hybrid DFT (HSE06) predicts that the (010) surface plane of C1 Mg1 N2 (No. 62) (4.9-Å-thick slab) has a calculated band gap of 4.32 eV.
hybrid DFT (HSE06) gives the (100) surface plane of Au4 Ga1 Sb2 Sn1 (No. 139) (5.6-Å-thick slab) a work function of 4.45 eV.
r2SCAN+SOC predicts that a Ta substitutional on Lu in thortveitite-type Lu$_2$Si$_2$O$_7$ (Ta doping level: 25%) has a net spin moment of the cell of 1.951 μB, a largest spin moment on one atom of 1.373 μB and a largest orbital moment on one atom, in size of 0.168 μB.
MS1 predicts that As2 La8 S3 Sb3 (No. 12) has a formation energy of -1.73 eV/atom.